First-principles data

| compound | case | theory | remark | ΔE_seg vs. mid-slab site (< 0 if segregation is favored) [eV per Al] |
|---|---|---|---|---|
| unsupported 6-cation-layer HfO2 (101) slab cleaved from the tetragonal P42/nmc phase | indexed on a 3.6 × 3.6 × 5.2 Å cell, 1×2 cell, bare, doped with 2 Al for Hf and 1 O vacancy per 89 Å² cell, dopants in the outermost cation layer | LDA on r²SCAN+rVV10 geometries | the same calculation in r2SCAN+rVV10 missed its lab check; the doped film is only metastable with the dopants in the middle | -0.195 |